DFT results

With GGA-PBEsol, we obtain for hexagonal Ga5 Pt1 Zr3 [P-62m, no. 189] a density of states within about 0.2 eV of the Fermi energy of 0.546 states/eV per atom, a Hill-averaged shear modulus G_H of 66.39 GPa, a Hill Young's modulus E_H of 171.8 GPa, a stiffness matrix element C11 of 206.5 GPa, a stiffness matrix element C12 of 95.61 GPa and a stiffness matrix element C13 of 107.5 GPa.

Calculations on monoclinic Br2 I2 In1 Pb1 Tl1 [Cm, no. 8] with DFT-LDA (remark: doubtful: it includes the strain energy of another functional's geometry) yield an In₂PbBr₂I₂–Tl₂PbBr₂I₂ mixing energy (C2/m endmembers as reference) of 0.687 meV atom⁻¹.

Calculations on orthorhombic Ca4 Se1 Te3 [Cmmm, no. 65] (-1.5% [010] uniaxial strain) with r²SCAN yield an atomic volume of 31 A^3/atom.

Calculations on hexagonal Mo1 Te4 V1 [P-6m2, no. 187] with r²SCAN+rVV10 yield an atomic volume of 26 A^3/atom.

With r²SCAN, we obtain for triclinic Fe1 N4 [P-1, no. 2] (-3% biaxial strain parallel to (001)) a longest center-to-vertex distance in the N coordination polyhedron of 1.478 Å and a (001) out-of-plane strain of 1.688 %.

Calculations on tetragonal Al1 Nb1 O6 Sr2 [I4/m, no. 87] with GGA-PBEsol yield a bulk modulus B_0 of 178 GPa.

With GGA-PBEsol, we obtain for rhombohedral F2 H1 Tl1 [R-3m, no. 166] (+0.5% [0001] uniaxial strain) a softest optical mode frequency at q = 0 (negative if unstable) of 75.51 1/cm, an average high-frequency dielectric constant of 2.466, a directionally averaged long-wavelength refractive index of 1.571 and a refractive index difference n_e − n_o of -0.032.

Calculations on Tl2Au2Se3S [Amm2] (+2.4% uniaxial strain along [010]) with GGA-PBEsol (remark: without LO-TO splitting) yield a maximum zone-center phonon frequency (no LO-TO splitting) of 305 1/cm.

With optB86b-vdW, we obtain for Ag3CuAl6 [P-3m1] a density of states within about 0.2 eV of the Fermi energy of 0.262 states/eV per atom.

Calculations on rhombohedral Br2 I1 K1 [R-3m, no. 166] with r²SCAN yield a formation energy per atom of -1.1 eV/atom.

Calculations on cubic Ag1 Ca3 Sr1 [Pm-3m, no. 221] with DFT-LDA yield an atomic volume of 38 A^3/atom.

Calculations on rhombohedral Ca1 O2 Sr1 [R-3m, no. 166] with GGA-PBEsol yield a formation energy per atom of -2.9 eV/atom.